Task: estimate the r²SCAN result for LaFeRuSi2 (I-4m2).
Answer: formation energy -0.68 eV per atom

Q: What does r²SCAN give for Ag3Bi4O12 (Im-3)?
A: The formation energy is -0.71 eV per atom.

Q: What does r2SCAN+rVV10 give for TlPbPrBr₆ (#163)?
A: The formation energy is -1.48 eV per atom.

Task: estimate the r²SCAN result for Ta₄RhSi (#124).
Answer: formation energy -0.42 eV per atom

Task: estimate the r²SCAN result for CaMg2In9 (P4/mmm).
Answer: formation energy -0.18 eV per atom

Q: What does r²SCAN give for Zr₂PdZn₃ (#69)?
A: The formation energy is -0.44 eV per atom.

Q: What does r²SCAN give for Ba3ScNp2O9 (Cm)?
A: The formation energy is -3.44 eV per atom.

Q: What does r2SCAN+rVV10 give for Ba₄GeP₄ (#137)?
A: The formation energy is -1.12 eV per atom.

Task: estimate the r2SCAN+rVV10 result for SrPdBi (I41md).
Answer: formation energy -0.80 eV per atom

Q: What does r²SCAN give for LaY₂Au₆ (#71)?
A: The formation energy is -0.82 eV per atom.

Q: What does r²SCAN give for GaCr₄S₈ (#216)?
A: The formation energy is -0.95 eV per atom.

Task: estimate the r²SCAN result for LiAc₂SbO₆ (#12).
Answer: formation energy -2.87 eV per atom

Task: estimate the r²SCAN result for ZnCrPuO6 (P-31c).
Answer: formation energy -2.15 eV per atom

Task: estimate the r2SCAN+rVV10 result for SrLaAsSe (#160).
Answer: formation energy -2.05 eV per atom

Q: What does r2SCAN+rVV10 give for AgC₄O₂Br₂ (#14)?
A: The formation energy is -0.23 eV per atom.

Task: estimate the r²SCAN result for CdThMo₃O₁₂ (#176).
Answer: formation energy -2.43 eV per atom

Q: What does r²SCAN give for Hf₆RhBi₂ (#189)?
A: The formation energy is -0.38 eV per atom.

Task: estimate the r2SCAN+rVV10 result for Tb(HSeO₃)(SeO₃)·2H₂O (#19).
Answer: formation energy -1.51 eV per atom

Task: estimate the r2SCAN+rVV10 result for La6Sb2As3Te (C2/m).
Answer: formation energy -1.76 eV per atom

Q: What does r²SCAN give for Y4NiPt3 (Pm)?
A: The formation energy is -1.11 eV per atom.

Q: What does r2SCAN+rVV10 give for C28H22N8O6 (P-1)?
A: The formation energy is -0.15 eV per atom.

Task: estimate the r²SCAN result for GdCr2Al20 (Fd-3m).
Answer: formation energy -0.15 eV per atom

Q: What does r²SCAN give for Ra₂NpO₂(PO₄)₂ (#12)?
A: The formation energy is -3.02 eV per atom.

Task: estimate the r²SCAN result for Sr₂In₃Sn (#8).
Answer: formation energy -0.58 eV per atom